[HISS] Cl on O's site in amorphous In-Ga-Zn oxide (In:Ga:Zn = 1:1:4), Fermi level at the conduction band minimum, against ½Cl2 and ½O2 (remark: a learned potential made the glass; not checked against measurements): standard deviation of the formation energy over sites, charge state +1 = 0.81 eV